Computed values

- C_N substitutional defect at the 180° DW on (21-30) in wz-AlN, IDB*, 1 kink/2½ cells, kinks shift with the DW step, ε$_{biaxial}$ = +2% ⊥ polar axis, q = -1, 1 defect/82 Å² of DW: r²SCAN on r²SCAN+rVV10 geometries (remark: not checked against measurements) E$_b$ of the pristine domain wall (same wall area) 0.843 eV
- (2×2)-O/Ru(0001) (0.25 ML, hcp hollow), Al atom (bonded to 3 Cl, and to O of the surface) of intact adsorbed AlCl3, 0.99 nm⁻² coverage: RPBE ΔSCF on r²SCAN+rVV10 geometries (remark: not checked against measurements) Al 2p3/2 chemical shift from aluminum bonded to 3 Cl in the free AlCl$_3$ molecule, vacuum-referenced by adding the adsorbate-free surface's work function -3.03 eV
- Rh(Me-amd)(CO)2 adsorbed on Rh(111), Me-amd: N,N'-dimethylacetamidinate: r²SCAN+rVV10//rev-vdW-DF2 (remark: the same calculation in rev-vdW-DF2 missed its lab check; the slab's lower magnetic state isn't used) ΔE$_{ads}$ (negative for stable adsorption) -4.22 eV, formation energy relative to Rh(s), CH$_4$(g), NH$_3$(g), H$_2$O(g) and H$_2$(g) 6.16 eV
- c-BAs, Mo-on-B substitution, dopant-favourable growth limit, (Δμ_Mo, Δμ_B) = (-0.86, -0.24) eV with respect to the elements: r²SCAN with HSE06 band edges (remark: not checked against measurements) charge-state +2 formation energy (E$_F$ at the VB maximum) 5.21 eV, charge-state +1 formation energy (E$_F$ at the VB maximum) 4.41 eV, charge-state 0 formation energy (E$_F$ at the VB maximum) 5.08 eV, charge-state -1 formation energy (E$_F$ at the VB maximum) 6.37 eV, midgap formation energy 5.08 eV